[HSE06 ΔSCF on r2SCAN+rVV10 geometries] amorphous Si3N4 slab terminated by NH2 (4.3 nm⁻²) and NH (4.3 nm⁻²), surface N atom (bonded to 2 H and Si, and to Hf of the adsorbate; 0.1 Å above the adsorbate-free surface's top heavy atom) beside intact adsorbed Hf(OMe)4, coverage 0.86 per nm² (remark: its lab check passed, but had no case like this; one small patch, and a learned potential made the glass; the surface is metastable, as it has a lower form): N 1s XPS binding energy referred to the vacuum level of the surface before adsorption and calibrated to a single measured peak = 403.45 eV, N 1s CLS relative to the substrate component = 2.38 eV
[r2SCAN ΔSCF on r2SCAN+rVV10 geometries] α-cristobalite SiO2(101) surface with 4.9 single silanol groups per nm², N atom (in C6H16HfN2; bonded to 2 C and Hf; one of 2 alike) of the adsorbed product of the step O-H* + O-Hf(NEtMe)3* → (O)2Hf(NEtMe)2* + HNEtMe (earlier: Hf(NEtMe)4 binds at O-H and loses NEtMe as HNEtMe), coverage 0.61 per nm² (remark: its lab check passed, but had no case like this; the product may have lower forms): N 1s XPS binding energy referred to the vacuum level of the surface before adsorption and calibrated to a single measured peak = 403.38 eV